Calculated properties

According to HSE06 on r2SCAN geometries, an ordered alloy formed by replacing 1 out of every 16 Si atoms with In in Si (elemental silicon) [Fd3̄m] (Si₁₅In (F4̄3m), uncharged cell, stretched in the [111] direction with all other strains free to relax) (remark: on a coarse k-mesh that may miss the band edges) has a band gap at the r2SCAN peak stress (highest occupied to lowest unoccupied level, zero if the solute adds carriers) of 0.00 eV.
At the r2SCAN level, cleavage along the (001) plane of Ga₂O₃ (gallium sesquioxide) [C2/m] (isostructural with β-Ga2O3, a > c > b, 104° between a and c, split at a 0.71 Å gap between atomic planes, exposing oxygen on each side) (remark: on a k-mesh that may miss the band edges) shows a calculated E_g with the two halves rigidly pulled apart by 1.05 Å of 0.90 eV, a calculated E_g with the two halves rigidly pulled apart by 1.4 Å of 0.52 eV, a calculated E_g with the two halves rigidly pulled apart by 1.9 Å of 0.28 eV, a calculated E_g with the two halves rigidly pulled apart by 2.6 Å of 0.21 eV and a calculated E_g with the two halves rigidly pulled apart by 3.6 Å of 0.24 eV.